First-principles data

Sn4P5N3 [R3] by OFR2 → volume 16.9 Å3/atom
Mg<sub>2</sub>LaBiO<sub>6</sub> [R3], R3 order with 100% unlike pairs by MACE-MPA-0 (machine-learned potential) → volume 13.1 Å3/atom
Ni<sub>5</sub>Cu<sub>2</sub>Sn [I4/mmm] by HSE06 → volume 11.8 Å3/atom
Cu<sub>3</sub>CoPtNi [P4mm] by AM05 → formation energy per atom 0.08 eV/atom
MoVSi [Pnma] by PBEsol → volume 13.5 Å3/atom
ordered AlAs<sub>0.2</sub>Sb<sub>0.8</sub> [I-4] by TASK → hole eff. mass (directional harmonic avg.) 0.244 m₀
CuAlGaTe4 [P222] by PBEsol → formation energy per atom -0.23 eV/atom
AgZnIn2 [R-3m], +2.4% biaxial strain in the (0001) plane, other dimensions held by HSE06 → strain energy E<sub>s</sub> 8.778 meV atom⁻¹, average in-plane stress (tensile positive) 2.514 GPa